compound & symmetry & functional & cohesive energy correction ΔE$_{coh}$ from AFQMC [eV per atom] \\
\hline
Al2 Cu1 N4 P1 & Pmn2$_1$ & AFQMC on cohesion (against r2SCAN) & 0.02 \\
B1 zinc oxide & - & AFQMC on cohesion (against r2SCAN) & 0.05 \\
Mg1 O2 Zn1 & Pmc2$_1$ & AFQMC on cohesion (against r2SCAN) & -0.03 \\
CuAu-ordered CuInS2 & P-4m2 & AFQMC on cohesion (against r2SCAN) & 0.03 \\
Y2(CN2)3 & C2/m & AFQMC on cohesion (against r2SCAN) & 0.00 \\
O6 Po1 Zn3 & R3 & AFQMC on cohesion (against r2SCAN) & -0.07 \\
chalcopyrite beryllium silicon nitride & - & AFQMC on cohesion (against r2SCAN) & -0.01 \\
As1 Ba1 F1 Mg1 & P4/nmm & AFQMC on cohesion (against r2SCAN+rVV10) & -0.26 \\
Mg1 Mo1 N2 & P6$_3$/mmc & AFQMC on cohesion (against r2SCAN) & 0.23 \\
K1 Li1 S1 & P4/nmm & AFQMC on cohesion (against r2SCAN+rVV10) & -0.04 \\
alpha-quartz silica & P3$_2$21 & AFQMC on cohesion (against r2SCAN) & 0.00 \\
Be1 Li4 O4 Zn1 & I$\bar{4}$2m & AFQMC on cohesion (against r2SCAN) & 0.00 \\
ZrOSe & P4/nmm & AFQMC on cohesion (against r2SCAN+rVV10) & -0.07 \\
As1 Mg2 N3 & Cmc2$_1$ & AFQMC on cohesion (against r2SCAN) & 0.04 \\
cubic antiperovskite Mg$_3$SbN & - & AFQMC on cohesion (against r2SCAN) & 0.03 \\
KLiO2 & C2/m & AFQMC on cohesion (against r2SCAN) & 0.00 \\
silver aluminum telluride & I$\bar{4}$2d & AFQMC on cohesion (against r2SCAN) & 0.07 \\
Cu2 S3 Se1 Si1 Zn1 & Cm & AFQMC on cohesion (against r2SCAN) & 0.01 \\
Al2 Mg1 Se4 & Pm & AFQMC on cohesion (against r2SCAN+rVV10) & -0.06 \\
strontium metasilicate & Pm$\bar{3}$m & AFQMC on cohesion (against r2SCAN) & -0.02 \\
Ca2 S4 Zr1 & Cmmm & AFQMC on cohesion (against r2SCAN+rVV10) & -0.15 \\